Calculated properties

| Formula | System | Functional | Remark | ω_shear (rigid layers) [1/cm] | Rigid-layer breathing mode frequency [1/cm] |
|---|---|---|---|---|---|
| a bilayer of H-WSTe (Te-W-S from the bottom) on H-WSTe (S-W-Te from the bottom) in AbA CbC stacking | sites lettered from the bottom, anions in capitals | rev-vdW-DF2 | not checked against measurements | 4.8 | 22.5 |
| a bilayer of PtSSe (Se-Pt-S from the bottom) on PtSSe (S-Pt-Se from the bottom) in AbC BcA stacking | sites lettered from the bottom, anions in capitals | rev-vdW-DF2 | not checked against measurements | 13.1 | 27.2 |